Relaxed structures from a DFT study of Cd on Zr's site in HfZrO4 (P-1)

They can include metastable forms and reference structures, such as a clean host or a free molecule. Learned potentials proposed many of the starting structures, and made any amorphous part.

A periodic cell (CdHf12O48Zr11, charge +2), relaxed in DD-RSH-CAM with forces of up to 0.28 eV/Å left:
72
Lattice="-6.0065 5.1987 -5.2178 -6.0416 -5.2094 -5.2139 -3.3502 0.0228 10.493" pbc="T T T"
O -8.444 -0.797 -7.091
O -9.165 1.951 -7.099
Cd -10.396 -0.048 -6.662
Hf -7.455 -2.375 -6.321
O -6.362 -3.963 -5.169
O -11.055 -1.445 -5.172
O -6.247 1.277 -5.1
O -11.265 1.312 -5.018
O -8.167 3.331 -4.594
O -8.132 -1.749 -4.424
Hf -4.991 -2.803 -4.155
Hf -9.86 -2.831 -4.092
Hf -9.901 2.442 -3.97
Zr -12.048 -0.256 -3.656
Zr -6.972 -0.202 -3.663
O -8.665 0.886 -3.42
O -5.489 3.722 -2.766
O -10.486 -1.351 -2.655
O -5.385 -1.364 -2.695
O -5.882 -3.902 -2.623
O -5.796 1.257 -2.461
O -10.93 1.332 -2.384
O -7.758 4.193 -1.88
O -12.811 -0.93 -1.809
O -7.682 -0.941 -1.814
O -2.457 -0.862 -1.835
Zr -9.347 0.172 -1.477
Zr -4.232 0.184 -1.492
Zr -14.445 0.254 -1.45
Hf -6.416 -2.435 -1.076
Hf -6.495 2.766 -1.065
O -3.104 1.752 -0.812
O -8.105 -3.575 -0.727
O -8.177 1.659 -0.719
O -10.013 -1.273 -0.057
O -4.846 -1.318 -0.098
O -5.371 1.191 0.159
O -10.49 1.275 0.213
O -7.184 -1.689 0.78
O -7.326 3.594 0.759
O -12.384 -1.596 0.859
Hf -8.856 -2.804 1.114
Hf -8.899 2.395 1.132
Zr -0.976 -0.289 1.518
Zr -11.016 -0.264 1.585
Zr -6.041 -0.202 1.562
O -2.661 0.811 1.824
O -7.688 0.913 1.91
O -7.657 -4.206 1.972
O -12.509 1.617 2.159
O -9.522 -1.327 2.514
O -9.517 3.911 2.549
O -4.517 -1.354 2.573
O -10.032 -3.827 2.755
O -4.914 1.341 2.799
O -9.956 1.379 2.794
O -6.811 -0.969 3.528
Zr -3.341 0.218 3.747
Zr -8.439 0.237 3.782
Hf -10.515 2.902 4.134
Hf -5.578 -2.445 4.198
Hf -5.564 2.834 4.194
O -7.254 1.72 4.52
O -7.227 -3.625 4.762
O -9.188 -1.269 5.175
O -4.129 -1.27 5.192
O -9.105 3.969 5.157
O -4.41 1.321 5.386
O -6.496 -1.6 6.078
Hf -8.019 2.382 6.39
Zr -5.047 -0.067 6.843
O -6.806 0.908 7.1

A periodic cell (CdHf12O48Zr11, charge +1, net moment 1 μB), relaxed in DD-RSH-CAM with forces of up to 0.21 eV/Å left:
72
Lattice="-6.0065 5.1987 -5.2178 -6.0416 -5.2094 -5.2139 -3.3502 0.0228 10.493" pbc="T T T"
O -8.443 -0.852 -7.093
O -9.159 1.924 -7.091
Cd -10.386 -0.05 -6.651
Hf -7.428 -2.405 -6.312
O -11.052 -1.441 -5.166
O -6.312 -3.935 -5.15
O -6.254 1.284 -5.093
O -11.267 1.315 -5.005
O -8.172 3.345 -4.578
O -8.137 -1.733 -4.419
Hf -4.869 -2.728 -4.161
Hf -9.858 -2.829 -4.088
Hf -9.905 2.447 -3.951
Zr -6.979 -0.205 -3.665
Zr -12.049 -0.254 -3.646
O -8.667 0.893 -3.412
O -5.471 3.747 -2.772
O -10.487 -1.337 -2.65
O -5.372 -1.324 -2.696
O -5.859 -3.863 -2.626
O -5.813 1.28 -2.454
O -10.931 1.349 -2.363
O -7.732 4.22 -1.878
O -12.83 -0.945 -1.817
O -7.685 -0.939 -1.818
O -2.477 -0.857 -1.813
Zr -9.365 0.186 -1.469
Zr -4.238 0.201 -1.483
Zr -14.477 0.264 -1.46
Hf -6.423 -2.434 -1.087
Hf -6.501 2.782 -1.066
O -3.084 1.736 -0.775
O -8.109 -3.577 -0.726
O -8.17 1.663 -0.726
O -10.022 -1.293 -0.062
O -4.862 -1.323 -0.095
O -5.367 1.197 0.152
O -10.473 1.251 0.223
O -7.212 -1.692 0.757
O -12.396 -1.593 0.841
O -7.321 3.589 0.764
Hf -8.884 -2.838 1.118
Hf -8.907 2.397 1.133
Zr -6.059 -0.225 1.544
Zr -0.947 -0.247 1.516
Zr -11.014 -0.283 1.594
O -2.641 0.828 1.827
O -7.684 0.933 1.903
O -7.656 -4.213 1.963
O -12.516 1.466 2.204
O -9.512 -1.333 2.505
O -9.555 3.898 2.534
O -4.509 -1.329 2.568
O -10.031 -3.832 2.763
O -9.949 1.369 2.808
O -4.906 1.354 2.791
O -6.823 -0.969 3.421
Zr -3.343 0.218 3.745
Zr -8.432 0.234 3.774
Hf -10.539 2.903 4.137
Hf -5.569 2.832 4.189
Hf -5.62 -2.389 4.262
O -7.247 1.698 4.533
O -7.225 -3.63 4.724
O -9.123 3.979 5.143
O -9.184 -1.259 5.167
O -4.067 -1.28 5.158
O -4.432 1.287 5.386
O -6.428 -1.612 6.048
Hf -8.03 2.385 6.395
Zr -5.16 -0.181 6.79
O -6.817 0.959 7.146

A periodic cell (CdHf12O48Zr11), relaxed in DD-RSH-CAM with forces of up to 0.42 eV/Å left:
72
Lattice="-6.0065 5.1987 -5.2178 -6.0416 -5.2094 -5.2139 -3.3502 0.0228 10.493" pbc="T T T"
O -8.427 -0.924 -7.084
O -9.125 1.836 -7.003
Cd -10.343 -0.008 -6.646
Hf -7.388 -2.411 -6.286
O -11.045 -1.423 -5.175
O -6.266 -3.952 -5.112
O -6.265 1.263 -5.106
O -11.317 1.331 -4.972
O -8.184 3.335 -4.579
O -8.129 -1.738 -4.401
Hf -9.852 -2.823 -4.089
Hf -4.774 -2.777 -4.083
Hf -9.909 2.437 -3.963
Zr -6.959 -0.22 -3.674
Zr -12.056 -0.242 -3.649
O -8.67 0.884 -3.42
O -5.476 3.755 -2.782
O -10.497 -1.337 -2.652
O -5.354 -1.318 -2.692
O -5.893 -3.848 -2.594
O -5.821 1.295 -2.463
O -10.93 1.346 -2.361
O -7.735 4.219 -1.885
O -12.844 -0.956 -1.824
O -7.678 -0.935 -1.815
O -2.469 -0.778 -1.81
Zr -9.36 0.193 -1.466
Zr -4.231 0.226 -1.486
Zr -14.484 0.247 -1.441
Hf -6.417 -2.433 -1.087
Hf -6.491 2.797 -1.071
O -3.066 1.738 -0.753
O -8.124 -3.562 -0.724
O -8.155 1.665 -0.731
O -10.038 -1.281 -0.064
O -4.869 -1.306 -0.092
O -5.363 1.217 0.153
O -10.455 1.267 0.208
O -7.223 -1.679 0.759
O -12.422 -1.586 0.822
O -7.319 3.597 0.754
Hf -8.889 -2.816 1.131
Hf -8.906 2.391 1.128
Zr -0.941 -0.253 1.5
Zr -6.055 -0.222 1.543
Zr -11.078 -0.255 1.618
O -2.644 0.826 1.822
O -7.664 0.948 1.901
O -7.674 -4.219 1.963
O -12.534 1.329 2.134
O -9.507 -1.318 2.503
O -9.587 3.882 2.517
O -4.505 -1.338 2.558
O -10.018 -3.826 2.787
O -9.935 1.355 2.787
O -4.902 1.354 2.797
O -6.82 -0.97 3.409
Zr -3.335 0.225 3.742
Zr -8.444 0.222 3.773
Hf -10.651 2.87 4.076
Hf -5.571 2.838 4.196
Hf -5.612 -2.382 4.258
O -7.241 1.685 4.532
O -7.214 -3.622 4.706
O -4.056 -1.262 5.138
O -9.159 3.955 5.123
O -9.157 -1.279 5.182
O -4.436 1.306 5.401
O -6.415 -1.575 6.033
Hf -8.058 2.395 6.367
Zr -5.164 -0.158 6.784
O -6.826 0.99 7.142

A periodic cell (CdHf12O48Zr11, charge -2), relaxed in DD-RSH-CAM with forces of up to 0.21 eV/Å left:
72
Lattice="-6.0065 5.1987 -5.2178 -6.0416 -5.2094 -5.2139 -3.3502 0.0228 10.493" pbc="T T T"
O -8.4 -0.944 -7.081
Cd -10.241 0.147 -6.704
Hf -7.355 -2.403 -6.307
Hf -7.376 2.815 -6.28
O -9.047 1.826 -5.946
O -11.003 -1.36 -5.214
O -6.245 -3.968 -5.122
O -6.244 1.249 -5.08
O -11.47 1.349 -4.953
O -8.113 -1.739 -4.408
O -8.088 3.514 -4.391
Hf -9.849 -2.807 -4.111
Hf -9.798 2.372 -4.129
Zr -12.049 -0.216 -3.679
Zr -6.921 -0.249 -3.675
O -8.611 0.878 -3.357
O -5.442 3.75 -2.763
O -10.48 -1.342 -2.671
O -5.323 -1.341 -2.718
O -5.931 -3.801 -2.56
O -5.806 1.294 -2.452
O -10.913 1.325 -2.415
O -12.801 -0.886 -1.779
O -7.655 -0.915 -1.8
O -2.514 -0.86 -1.822
O -7.664 4.324 -1.774
Zr -14.504 0.227 -1.475
Zr -9.351 0.215 -1.471
Zr -4.237 0.215 -1.498
Hf -6.437 -2.435 -1.073
Hf -6.455 2.831 -1.054
O -8.202 -3.478 -0.761
O -3.047 1.719 -0.774
O -8.156 1.704 -0.744
O -10.059 -1.265 -0.078
O -4.909 -1.26 -0.105
O -5.359 1.248 0.151
O -10.464 1.287 0.165
O -12.372 -1.728 0.829
O -7.239 -1.687 0.804
O -7.262 3.518 0.82
Hf -8.927 -2.802 1.124
Hf -8.928 2.396 1.132
Zr -6.039 -0.228 1.54
Zr -11.194 -0.215 1.582
Zr -0.875 -0.202 1.552
O -12.82 0.929 1.726
O -2.633 0.873 1.837
O -7.767 -4.313 1.858
O -7.723 0.913 1.864
O -9.495 -1.336 2.515
O -4.481 -1.344 2.513
O -9.59 3.886 2.513
O -10.066 -3.844 2.769
O -10.022 1.369 2.794
O -4.921 1.36 2.765
O -6.761 -0.869 3.436
Zr -8.482 0.219 3.74
Zr -3.34 0.234 3.721
Hf -5.586 -2.381 4.17
Hf -5.577 2.828 4.176
O -7.321 -3.439 4.424
O -7.285 1.716 4.471
O -4.026 -1.255 5.123
O -9.122 3.946 5.136
O -9.151 -1.261 5.16
O -4.468 1.286 5.379
O -6.339 -1.681 6.039
Hf -8.048 -2.831 6.371
Hf -8.05 2.394 6.361
Zr -5.151 -0.203 6.778
O -6.846 0.915 7.099

A periodic cell (CdHf12O48Zr11, charge -1, net moment 1 μB), relaxed in DD-RSH-CAM with forces of up to 0.13 eV/Å left:
72
Lattice="-6.0065 5.1987 -5.2178 -6.0416 -5.2094 -5.2139 -3.3502 0.0228 10.493" pbc="T T T"
O -8.425 -0.924 -7.148
Cd -10.254 0.119 -6.669
Hf -7.393 -2.405 -6.321
Hf -7.382 2.81 -6.286
O -9.059 1.815 -5.982
O -11.009 -1.364 -5.2
O -6.28 -3.936 -5.128
O -6.234 1.263 -5.079
O -11.47 1.35 -4.946
O -8.126 -1.705 -4.438
O -8.091 3.519 -4.409
Hf -9.846 -2.807 -4.1
Hf -9.808 2.382 -4.137
Zr -12.044 -0.22 -3.657
Zr -6.948 -0.208 -3.674
O -8.621 0.902 -3.356
O -5.425 3.769 -2.756
O -10.479 -1.343 -2.664
O -5.351 -1.3 -2.725
O -5.83 -3.79 -2.572
O -5.807 1.314 -2.451
O -10.912 1.331 -2.401
O -12.812 -0.918 -1.781
O -7.669 -0.924 -1.816
O -2.518 -0.855 -1.816
O -7.661 4.315 -1.795
Zr -14.509 0.208 -1.455
Zr -9.345 0.22 -1.474
Zr -4.242 0.225 -1.498
Hf -6.434 -2.424 -1.069
Hf -6.46 2.831 -1.054
O -3.062 1.735 -0.775
O -8.163 -3.516 -0.748
O -8.155 1.699 -0.73
O -10.02 -1.291 -0.077
O -4.911 -1.26 -0.11
O -5.355 1.249 0.159
O -10.459 1.258 0.184
O -12.34 -1.717 0.823
O -7.241 -1.679 0.787
O -7.274 3.543 0.812
Hf -8.895 -2.845 1.118
Hf -8.92 2.399 1.138
Zr -6.032 -0.234 1.541
Zr -0.878 -0.209 1.544
Zr -11.05 -0.296 1.553
O -12.847 0.9 1.596
O -7.731 -4.284 1.921
O -7.713 0.918 1.884
O -2.604 0.898 1.852
O -9.488 -1.357 2.509
O -4.479 -1.343 2.513
O -9.587 3.882 2.526
O -10.061 -3.849 2.774
O -10.024 1.346 2.789
O -4.915 1.349 2.77
O -6.786 -0.92 3.433
Zr -3.338 0.223 3.72
Zr -8.46 0.241 3.752
Hf -5.578 -2.389 4.191
Hf -5.569 2.819 4.171
O -7.264 1.704 4.488
O -7.262 -3.536 4.567
O -9.168 -1.259 5.147
O -4.041 -1.275 5.126
O -9.122 3.95 5.146
O -4.445 1.271 5.38
O -6.365 -1.678 6.059
Hf -8.148 -2.722 6.341
Hf -8.037 2.406 6.371
Zr -5.157 -0.204 6.788
O -6.839 0.93 7.109
